Calculated properties

| crystal | method | remark | result |
|---|---|---|---|
| P63mc AlN(10-10) on a Pn-3m Ag2O(100) substrate | r2SCAN+rVV10 with HSE06 band edges | - | VBO (AlN − Ag2O) -0.386 eV; CBO (AlN − Ag2O) 4.23 eV |
| P-3m1 MgBr2(0001) on a P42/mnm SnO2(110) substrate, fit 3 | r2SCAN+rVV10 with HSE06 band edges | - | VBO (MgBr2 − SnO2) 1.07 eV; CBO (MgBr2 − SnO2) 3.68 eV |
| R-3m CdCN2(01-12) on a P4/nmm WO3(001) substrate | r2SCAN+rVV10 with HSE06 band edges | - | VBO (CdCN2 − WO3) 1.77 eV; CBO (CdCN2 − WO3) 3.70 eV |
| Pnma PrScO3(001) on a R-3m SrCN2(01-12) substrate, fit 2 | r2SCAN+rVV10 with HSE06 band edges | 4f levels left out | VBO (PrScO3 − SrCN2) -0.834 eV; CBO (PrScO3 − SrCN2) 0.824 eV |
| R-3c Cr2O3(0001) on a Fd-3m Si(111) substrate | r2SCAN+rVV10 with HSE06 band edges | - | VBO (Cr2O3 − Si) -2.59 eV; CBO (Cr2O3 − Si) 0.836 eV |
| Fd-3m Gd2Sn2O7(110) on a F-43m CdS(110) substrate | r2SCAN+rVV10 with HSE06 band edges | 4f levels left out | VBO (Gd2Sn2O7 − CdS) -0.806 eV; CBO (Gd2Sn2O7 − CdS) 1.64 eV |
| Fm-3m SrO(100) on a R-3m CdCN2(01-12) substrate, fit 2 | r2SCAN+rVV10 with HSE06 band edges | - | VBO (SrO − CdCN2) -0.210 eV; CBO (SrO − CdCN2) 0.968 eV |
| Fm-3m BaTe(100) on a P-4m2 CdZnTe2(100) [zincblende (110)] substrate | r2SCAN+rVV10 with HSE06 band edges | - | VBO (BaTe − CdZnTe2) -0.256 eV; CBO (BaTe − CdZnTe2) 0.258 eV |
| P63mc GaN(10-10) on a C2/m HgCdO2(100) substrate | r2SCAN+rVV10 with HSE06 band edges | - | VBO (GaN − HgCdO2) 0.314 eV; CBO (GaN − HgCdO2) 1.66 eV |
| Fm-3m NaBr(110) on an I-42d CuGaS2(101) substrate, fit 2 | r2SCAN+rVV10 with HSE06 band edges | - | VBO (NaBr − CuGaS2) -2.52 eV; CBO (NaBr − CuGaS2) 0.630 eV |
| Pnma YF3(010) on a C2/m BaBiO3(010) substrate | r2SCAN+rVV10 with HSE06 band edges | - | VBO (YF3 − BaBiO3) -4.46 eV; CBO (YF3 − BaBiO3) 5.26 eV |
| F-43m CdTe(110) on a Fm-3m CdF2(110) substrate | r2SCAN+rVV10 with HSE06 band edges | - | VBO (CdTe − CdF2) 4.02 eV; CBO (CdTe − CdF2) 0.0878 eV |
| Fm-3m SnTe(100) on a Fm-3m PbSe(100) substrate | r2SCAN+rVV10 with HSE06 band edges | - | VBO (SnTe − PbSe) 0.744 eV; CBO (SnTe − PbSe) 0.687 eV |
| P4/nmm LaSF(101) on an I-42d CuInSe2(110) substrate, fit 3 | r2SCAN+rVV10 with HSE06 band edges | - | VBO (LaSF − CuInSe2) -1.55 eV; CBO (LaSF − CuInSe2) 0.0630 eV |
| Pmc21 AlInN2(010) [wurtzite (10-10)] on I4/mmm Bi2O2Se(101), fit 3 | r2SCAN+rVV10 with HSE06 band edges | - | VBO (AlInN2 − Bi2O2Se) -0.613 eV; CBO (AlInN2 − Bi2O2Se) 0.953 eV |
| P42/mnm MgTa2O6(101) on a R3m InGaZnO4(11-20) substrate | r2SCAN+rVV10 with HSE06 band edges | - | VBO (MgTa2O6 − InGaZnO4) -0.351 eV; CBO (MgTa2O6 − InGaZnO4) 1.11 eV |
| P63/mmc WSe2(0001) on a P-3m1 La2O3(0001) substrate | r2SCAN+rVV10 with HSE06 band edges | - | VBO (WSe2 − La2O3) 1.09 eV; CBO (WSe2 − La2O3) -2.77 eV |
| F-43m ZrCoBi(110) on a Pa-3 SrN2O6(110) substrate | r2SCAN+rVV10 with HSE06 band edges | - | VBO (ZrCoBi − SrN2O6) 4.36 eV; CBO (ZrCoBi − SrN2O6) -0.128 eV |
| Fm-3m CaTe(100) on F-43m InSb(100), fit 2 | r2SCAN+rVV10 with HSE06 band edges | - | VBO (CaTe − InSb) -1.19 eV; CBO (CaTe − InSb) 0.745 eV |
| I-42d AgInSe2(110) on Fm-3m RbH(100), fit 3 | r2SCAN+rVV10 with HSE06 band edges | - | VBO (AgInSe2 − RbH) -0.411 eV; CBO (AgInSe2 − RbH) -3.43 eV |
| Pmc21 AlGaN2(010) [wurtzite (10-10)] on a P-3m1 CaZn2P2(10-11) substrate | r2SCAN+rVV10 with HSE06 band edges | - | VBO (AlGaN2 − CaZn2P2) -1.99 eV; CBO (AlGaN2 − CaZn2P2) 0.903 eV |
| R-3m NaHoS2(10-14) on a Pnma Sb2S3(100) substrate | r2SCAN+rVV10 with HSE06 band edges | 4f levels left out | VBO (NaHoS2 − Sb2S3) 0.0741 eV; CBO (NaHoS2 − Sb2S3) 1.40 eV |
| P42/nmc ZrO2(100) on a Cmcm Ca3VN3(100) substrate, fit 2 | r2SCAN+rVV10 with HSE06 band edges | - | VBO (ZrO2 − Ca3VN3) -3.58 eV; CBO (ZrO2 − Ca3VN3) 0.205 eV |
| F-43m NbFeSb(110) on an Ia-3 La2O3(110) substrate | r2SCAN+rVV10 with HSE06 band edges | - | VBO (NbFeSb − La2O3) 3.29 eV; CBO (NbFeSb − La2O3) -0.366 eV |